{"compound": "YLaIrZn", "space_group": "F-43m", "method": "hybrid DFT (HSE06)", "C44 [GPa]": 22.86, "VRH Poisson's ratio": 0.359, "isotropic aggregate V_P [km s⁻¹]": 3.721, "shear sound speed (polycrystalline) [km s⁻¹]": 1.744, "θ_D from elastic constants [K]": 206.3}
{"compound": "AgIn3As2S2", "space_group": "P-4m2", "system": "at 1.5 GPa", "method": "hybrid DFT (HSE06)", "calculated energy gap [eV]": 0.7}
{"compound": "ScHfN2", "space_group": "P63/mmc", "method": "hybrid DFT (HSE06)", "V/N [Å^3/atom]": 12}
{"compound": "Ti-Ta-Sn compound Ti2TaSn", "space_group": "Cmcm, #63", "method": "AM05", "remark": "doubtful: it includes the strain energy of another functional's geometry", "formation energy from the elements [eV per atom]": -0.3}
{"compound": "SrF2 (strontium fluoride)", "space_group": "Pnnm, #58", "method": "DFT (r2SCAN)", "calculated energy gap [eV]": 7.1}
{"compound": "lead tin sulfide (Pb2SnS3)", "space_group": "Pmmn, #59", "method": "DFT (LDA)", "V/N [Å^3/atom]": 24}
{"compound": "ZnPbSn2P3Sb", "space_group": "P1, #1", "method": "DFT (LDA)", "lowest ω_opt(Γ) (< 0 if imaginary) [cm-1]": 54.44}
{"compound": "silver tantalum selenide (Ag3TaSe4)", "space_group": "P-43m, #215", "method": "r2SCAN0", "calculated minimum vertical band gap [eV]": 3.830}
{"compound": "Cu-In compound Cu2In", "space_group": "C2/c, #15", "system": "-1.2% (010) biaxial strain", "method": "PBEsol+D3(BJ)", "N(E) within ~0.2 eV of E_F [states/eV per atom]": 0.286}
{"compound": "SnGe2Br6", "space_group": "C2/m", "method": "optB88-vdW", "remark": "doubtful", "harmonic mean of the directional hole effective masses [m_0]": 1.557}
{"compound": "SnPb5S2Te4", "space_group": "Cm, #8", "method": "DFT (r2SCAN)", "density [g/cm^3]": 7.408, "mean nearest-neighbour (NN) spacing [angstrom]": 2.992, "lattice parameter a [angstrom]": 19.82, "b [angstrom]": 4.467, "c lattice constant [angstrom]": 9.056, "interaxial angle β in the conventional cell [degrees]": 104.8}
{"compound": "ordered Ge0.125Si0.875C", "space_group": "R3m, #160", "method": "DFT (r2SCAN)", "harmonic mean of the directional hole effective masses [m_0]": 0.597}
{"compound": "Ti-Mn-Rh-Pb compound TiMnRhPb", "space_group": "F-43m, #216", "method": "hybrid DFT (HSE06)", "lowest ω_opt(Γ) (< 0 if imaginary) [cm-1]": 185.6}
{"compound": "beta-zirconium molybdate", "system": "+2% [100] uniaxial strain, lateral dimensions fixed", "method": "DFT (PBEsol)", "lowest ω_opt(Γ) (< 0 if imaginary) [cm-1]": 65.42, "ε_∞ (isotropic average)": 4.943, "n_avg (long-wavelength limit, mean over directions)": 2.223}
{"compound": "indium gallium aluminum antimonide (In3Ga2AlSb6)", "space_group": "Pmm2, #25", "method": "hybrid DFT (HSE06)", "calculated minimum vertical band gap [eV]": 0.665}
{"compound": "CuSbSn", "space_group": "F-43m", "method": "DFT (r2SCAN)", "density [g/cm^3]": 7.298, "mean nearest-neighbour (NN) spacing [angstrom]": 2.822, "lattice parameter a [angstrom]": 6.516, "mean distance d_avg of the 4 nearest atoms from the Sb site [angstrom]": 2.822}